Calculated properties

Compound; Case; Method; Remark; ⁷¹Ga C_Q [MHz]
low-density amorphous InGaZnO4 (5.53 g/cm³); "Ga atom (bonded to 4 O; 3.94 Å from the defect) at an O vacancy holding one H (charge +1; as H on metal; the missing O was bonded to 2 In and 1 Zn; nearest metals In at 2.1 Å, In at 2.1 Å, Zn at 2.7 Å, Zn at 3.6 Å and Zn at 3.6 Å)"; LAK on r2SCAN geometries; "such values missed their lab check; a learned potential made the glass"; -24.0